Task: estimate the DFT-r2SCAN result for substitutional sulfur (S_{Ge}) in diamond-cubic Ge (uncharged) (remark: rough, as its electronic state depends on the k-points).
Answer: d(S–Ge) to the closest Ge atom 2.49 Å and 2nd to 4th shortest S–Ge interatomic distance 2.55 Å